Computed values

compound & space group & functional & compression modulus [GPa] \\
\hline
Ca1 Cu1 P1 & P63/mmc, #194 & r2SCAN+rVV10 & 83 \\